{"formula": "interstitial H in amorphous In-Ga-Zn oxide (In:Ga:Zn = 1:4:1)", "case": "mean over sites", "xc": "r²SCAN + transition-state theory", "remark": "a learned potential made the glass; not checked against measurements; in r2SCAN it would probably ionise first at some sites", "log10 of the hop rate (s⁻¹) for the lowest-barrier H jump between metal atoms, charge state -1, 100 °C": 1.2, "log10 of the hop rate (s⁻¹) for the lowest-barrier H jump between metal atoms, charge state -1, 250 °C": 4.5, "log10 of the hop rate (s⁻¹) for the lowest-barrier H jump between metal atoms, charge state -1, 400 °C": 6.4}
{"formula": "reaction Mo((CH3)3CN)2(N(CH3)2)2(NH3)* → Mo((CH3)3CN)2(N(CH3)2)2* + NH3* on Mo/N-terminated β-Mo2N(001)", "xc": "harmonic transition-state theory on r²SCAN+rVV10//rev-vdW-DF2", "remark": "the same calculation in rev-vdW-DF2 missed its lab check on barriers; the program warned about an electronic state", "log10(kf/s⁻¹) at 200 °C": 8.7, "log10(kf/s⁻¹) at 300 °C": 9.8, "log10(kf/s⁻¹) at 400 °C": 10.5, "log10 of the reverse rate coefficient in s⁻¹ per surface site at 300 °C, for unit coverages of the reacting species": 0.4}
{"formula": "GaP (gallium monophosphide)", "sg": "F-43m", "case": "interstitial copper at a (110) antiphase domain boundary, after sliding sideways from the ideal structure, charge +1", "xc": "HSE06 on r²SCAN geometries (VASP)", "remark": "not checked against measurements", "minimum segregation energy over the fault sites (E_seg < 0 when bound) [eV]": 0.037, "minimum segregation energy among sites near the fault, negative if attractive [eV]": -0.023}
{"formula": "an isolated pair of neutral Ca and Hf atoms", "case": "lowest electronic state found, spin-unrestricted", "xc": "scalar-relativistic r²SCAN", "S² expectation value at an internuclear distance of 2.2 Å": 6.05, "S² expectation value at an internuclear distance of 2.4 Å": 6.10, "S² expectation value at an internuclear distance of 2.6 Å": 6.10, "S² expectation value at an internuclear distance of 2.8 Å": 6.07}
{"formula": "Cu_5 supported on the 0.5 ML (2×1) phase of O chemisorbed in the threefold hollows of Mo(110)", "case": "lowest form found, unreacted with the surface", "xc": "r²SCAN+rVV10", "remark": "this method missed its lab check; a larger cell may hold a lower, longer shape", "average adatom–adatom binding energy per atom of the cluster, isolated-adatom reference (positive = attractive) [eV]": 0.32, "adatom detachment energy (one atom, final state an isolated adatom) [eV]": 0.37, "formation energy per metal atom (reference: bulk metal) [eV]": 0.81, "energy released per atom on forming the adsorbed cluster from free gas-phase atoms (positive if exothermic) [eV]": 3.32}
{"formula": "amorphous ternary oxide containing indium and zinc in a mole ratio of 5 to 1", "case": "O atom (bonded to 3 In and 1 Zn; 3.10 Å from the defect) at interstitial H (charge -1; as H on metal; nearest metals In at 1.9 Å, In at 2.0 Å, In at 2.2 Å, In at 3.2 Å and Zn at 3.3 Å)", "xc": "r2SCAN", "remark": "not checked against measurements; a learned potential made the glass; usually not the lowest form at this charge; without the cell's charged background, about 0.2 eV higher per unit of positive charge; with the core hole its sign may differ", "O 1s BE shift (initial state only) vs. mean O BE of the defect-free film [eV]": -0.16, "ΔEB(O 1s, initial state) with respect to the same site in the defect-free cell [eV]": -0.19}
{"formula": "one additional B atom incorporated in an amorphous MoN matrix", "case": "mean over cells, without zero-point energy", "xc": "RPBE on rescaled r²SCAN geometries", "remark": "not checked against measurements; the chain of hops may not join up in DFT; for H in metallic glasses such barriers are mostly above the measured ones; a learned potential made the glass", "activation energy of permeation (per atom, from α-rhombohedral B) [eV]": 1.91, "diffusion activation energy ED [eV]": 2.50}
{"formula": "isolated Pt adatom on single-layer MoS2", "xc": "PBEsol", "remark": "the same calculation in r2SCAN+rVV10 missed its lab check on metal adatoms", "adsorption energy referenced to the isolated gas-phase atom (negative if bound) [eV]": -3.607}
{"formula": "Si(100)-(2×1) surface with one NH2 and one H per dimer and all NH2 groups aligned on one side of the row", "case": "reaction NH2* + aniline → NHPh* + NH3, 1.18 nm² cell, gas at 10 Pa", "xc": "transition-state theory on ωB97M-V//r²SCAN+rVV10", "remark": "not checked against measurements; with estimated vibrations", "lg(k_des/s⁻¹) for gaseous product desorption, T = 250 °C": 12.6}
{"formula": "surface vacancy on fcc Al(210)", "case": "ideal cut", "xc": "PBEsol + transition-state theory with r²SCAN vibrations", "remark": "the same calculation in r2SCAN missed its lab check on pure metals' adatoms; this ideal face wouldn't be stable in equilibrium", "log10 of the defect diffusivity along [001] in cm²/s at 300 °C": -6.5}
{"formula": "amorphous In-Ga-Zn oxide (In:Ga:Zn = 1:3:2)", "case": "In atom (bonded to 5 O at 2.08 to 2.20 Å), defect-free, quenched sample 5", "xc": "HSE06 on r²SCAN geometries", "remark": "such values missed their lab check, which had only other elements; a learned potential made the glass", "¹¹⁵In nuclear quadrupole coupling constant (C_Q) [MHz]": -131}
{"formula": "zinc-blende gallium monoarsenide", "sg": "F-43m", "case": "tantalum at the gallium position", "xc": "HSE06", "remark": "spin-orbit coupling matters here, and is left out; less sure for a partly filled d or f shell; a charge may not be stable", "trap level Et − Ev (2+/1+) [eV]": 0.13, "trap depth Ec − Et (2+/1+) [eV]": 1.23}
{"formula": "SiOC(CH3)(CHC(CH3)(O)) on Pt(111)", "xc": "rev-vdW-DF2", "remark": "some starts fell apart, so it may be short-lived", "net QTAIM charge on the adsorbate [e]": 1.15, "work function change upon adsorption at one adsorbate per 1.29 nm² [eV]": -0.98, "maximum harmonic vibrational wavenumber of the adsorbate [cm^-1]": 3057}
{"formula": "wurtzite AlN with 8.33% La on the cation sublattice", "case": "stress-free, one quasi-random Al44La4N48 cell", "xc": "LDA", "remark": "not checked against measurements", "unit-cell parameter a [Å]": 3.162, "cell length c [Å]": 5.038}
{"formula": "gas-phase dissociative ionization e⁻ + GeMe3(NCO) → GeMe3 + NCO⁺ + 2 e⁻", "xc": "ωB97M-V//ωB97X-D3(BJ)", "remark": "not checked against measurements", "minimum energy thermochemically required for the reaction at 0 K [eV]": 16.19}
{"formula": "LaRuSi2", "sg": "P21/m", "case": "r2SCAN structure, axes b < a < c", "xc": "r²SCAN + SOC + Boltzmann transport with a constant mean free path", "remark": "the same calculation in r2SCAN missed its lab check", "295 K Hall concentration (unsigned, from the mean Hall coefficient) [×10²² cm⁻³]": 2.99, "μH(295 K) per nm of mean free path [cm²/(V s)]": 0.995}
{"formula": "gas-phase dissociation AlF3(NHMe2) → AlF2(NHMe2) + F", "xc": "B2GP-PLYP-D3(BJ)//ωB97X-D3(BJ)", "remark": "not checked against measurements", "bond dissociation energy (BDE) at 0 K [eV]": 7.16}
{"formula": "Ir (iridium)", "sg": "Fm-3m", "case": "in tension along [111], other stresses relaxed", "xc": "r2SCAN", "remark": "this method missed its lab check; in r2SCAN an instability sets in before the peak", "theoretical tensile strength, taken at the first true-stress peak [GPa]": 50.3, "ideal strength normalized by Young's modulus": 0.075}
{"formula": "BN", "sg": "P63mc", "case": "slip by 1/3[-1-123] on (11-22), between atomic planes 0.82 Å apart", "xc": "r2SCAN", "remark": "not checked against measurements", "unstable SFE with out-of-plane relaxation only [mJ/m²]": 7121, "fractional slip displacement at the energy maximum, relaxed only along the plane normal": 0.75, "maximum restoring stress, relaxation along the plane normal only [GPa]": 104.82}
{"formula": "a-In–Ga–Zn–O with cation ratio In:Ga:Zn = 2:2:1", "case": "O atom (neighbours Ga at 1.84 Å (which has 4 O), In at 2.11 Å (5 O), In at 2.16 Å (5 O)), defect-free, quenched sample 4, 1 eV broadening, energy scale calibrated to ZnO's measured peak", "xc": "r²SCAN with half a core hole", "remark": "not checked against measurements; a learned potential made the glass", "absolute height of the 1st of 2 peaks in the oxygen K-edge absorption spectrum [Mb]": 0.90, "O K-edge absorption cross section at the 2nd of 2 peaks [Mb]": 1.08}
{"formula": "TaN (tantalum(III) nitride)", "sg": "P-6m2", "case": "freestanding 0.57-nm-diameter nanowire oriented along the [10-10] direction, 12 atoms per repeat, as Ta6N6, 300 K, current along the wire", "xc": "r2SCAN", "remark": "not checked against measurements; magnetic here, unlike the bulk, perhaps spuriously; not relaxed again in its lowest spin state; another spin state competes", "conductance in the ballistic limit (Fermi energy shifted by -0.2 eV) [G₀]": 0.624, "conductance in the ballistic limit (Fermi energy shifted by -0.1 eV) [G₀]": 0.378, "conductance in the ballistic limit (Fermi energy shifted by +0.1 eV) [G₀]": 0.528, "conductance in the ballistic limit (Fermi energy shifted by +0.2 eV) [G₀]": 1.06}
{"formula": "gas-phase dissociative ionization e⁻ + SiHMe → SiMe + H⁺ + 2 e⁻", "xc": "ωB97M-V//ωB97X-D3(BJ)", "remark": "not checked against measurements", "minimum energy thermochemically required for the reaction at 0 K [eV]": 16.71}
{"formula": "tetragonal P42/nmc ZrO2 with Gd substituting 6.25% of the cation sites and charge-compensating vacancies on 1.56% of the O sites", "case": "clamped to the polar phase's (001) plane at -1% biaxial strain, in its own lowest orientation, one quasi-random Zr30Gd2O63 cell", "xc": "r²SCAN+rVV10", "remark": "not checked against measurements", "pseudocubic lattice parameter, shortest axis [Å]": 5.037, "intermediate edge length of the pseudocubic cell [Å]": 5.122, "longest edge of the pseudocubic cell [Å]": 5.224}
{"formula": "amorphous Si3N4 with 4.3 NH2 and 4.3 NH per nm²", "case": "reaction [C2H3O2]* + RuCpEt(CO)2 → [C2H3O2]Ru(C5H5)Et(CO)* + CO (RuCpEt(CO)2 = dicarbonyl(cyclopentadienyl)(ethyl)ruthenium) at a full inhibitor layer of acetic acid (bound by AcOH + NH2* → C2H3O2* + NH3; 4.3 per nm²), 1.16 nm² cell", "xc": "HSE06-D3(BJ)//r²SCAN+rVV10", "remark": "not checked against measurements; its edge-sharing tetrahedra may be unusually reactive; one patch of a glass that a learned potential made; the separated products may be too high; the slab has a lower form", "ΔE, separated reactants → separated products [eV]": 1.21}